When Ti(OiPr)4 adsorbed on bare TiN(111), ending in Ti (coverage 0.68 per nm², intact) is calculated with r2SCAN+rVV10 (remark: may include a change of the slab's magnetic state; the slab's magnetism is unchecked; the slab's magnetism is probably much exaggerated; at best metastable, as a reacted form is lower in r2SCAN+rVV10), the shortest bond from adsorbate Ti to surface Ti is 2.67 Å, the shortest bond from adsorbate C to surface Ti is 2.52 Å, the shortest bond from adsorbate O to surface Ti is 2.17 Å, the shortest bond from adsorbate H to surface Ti is 1.95 Å, the largest change in Ti-O bond length on adsorption is 0.318 Å and the largest change in C-O bond length on adsorption is 0.071 Å.